Computed values

[EAM (force field)] CoAg4Cu3 (space group P3m1): elastic constant C44 = 30.94 GPa, Poisson's ratio (Hill average) = 0.364, longitudinal speed of sound in a polycrystal = 4.168 km/s, transverse speed of sound in a polycrystal = 1.925 km/s, elastic Debye temperature = 263.3 K
[DFT (PBEsol)] Pt3Ni3Mg2 (space group Pmmm, orthorhombic): energy of formation = -0.35 eV per atom